Formula	Case	Functional	Remark	Intrinsic coercive field from the path's steepest slope (forward) [MV/cm]	Intrinsic coercive field from the path's steepest slope (backward) [MV/cm]
polar orthorhombic (Pca21) Hf0.5Zr0.5O2 with La on 6.25% of the cation sites and compensating vacancies on 1.56% of the O sites	(001) film at -1% biaxial strain, one quasi-random Hf15Zr15La2O63 cell, uniform polarization reversal with oxygen crossing the cation planes, through Pbcm	r2SCAN meta-GGA	the same calculation in r2SCAN+rVV10 missed its lab check; real films switch at far lower fields	17.3	16.6
polar Pca2₁ Hf0.5Zr0.5O2 with cation-site fractions of 3.12% Y and 3.12% Ta	σ = 0, one Hf15Zr15YTaO64 SQS supercell, coherent polarization reversal with polar/spacer layer exchange	DFT-LDA	the same calculation in r2SCAN+rVV10 missed its lab check; another path to the same state is lower; real films switch at far lower fields	19.5	19.6